DFT-r2SCAN gives Ta at the Σ7 (321)[-111] symmetric tilt grain boundary in fcc Ir (substituting for Ir 2.5 Å from the boundary plane, one solute atom per 0.83 nm²) (remark: this method missed its lab check) an impurity segregation energy with respect to the substitutional position in bulk Ir (negative = attractive) of 0.28 eV.

DFT-r2SCAN gives copper at the coincidence-lattice interface between Ir(111) and the N-terminated (000-1) face of wurtzite-structure AlN (on the most open Ir position, 1 solute per 0.77 nm², 4:3 surface-cell ratio, 30° in-plane rotation, AlN under 1% and 1% strain) (remark: not checked against measurements; an idealized interface, with no sites tried inside the AlN) an impurity segregation energy with respect to the substitutional position in bulk Ir (negative = attractive) of -0.41 eV.

RPBE predicts that Ti at the Ir(111)/α-Al2O3(0001) coincidence interface with Al-terminated α-Al2O3 (Γ = 1/0.77 atoms/nm², 3:1 interface supercell, twisted by 30°, Al2O3 lattice strained -1.1% and -1.1%) (remark: not checked against measurements; an idealized interface, with no sites tried inside the Al2O3; the cell's two interfaces act on each other across the thin layer) has a lowest segregation energy, referenced to a substitutional site in bulk Ir (negative values favour segregation) of -0.52 eV.

RPBE gives Mo segregant at the Ta-terminated Ir(111)/WC-type TaN(0001) coincidence interface (Γ = 1/1.02 atoms/nm², 16:13 interface supercell, twisted by 13.9°, TaN lattice strained 2.7% and 2.7%) (remark: not checked against measurements; an idealized interface, with no sites tried inside the TaN) a lowest segregation energy, referenced to a substitutional site in bulk Ir (negative values favour segregation) of 0.13 eV.

RPBE gives Ru segregated to the coincidence interface between Ir(111) and Ti(0001) (solute coverage 1 atom per 1.02 nm², 16:13 coincidence cell, 13.9° rotation, Ti strained 2.7% and 2.7%) (remark: not checked against measurements; an idealized interface, with no sites tried inside the Ti; the interface's composition is only metastable; a lower structure may exist) a lowest segregation energy, referenced to a substitutional site in bulk Ir (negative values favour segregation) of 0.04 eV.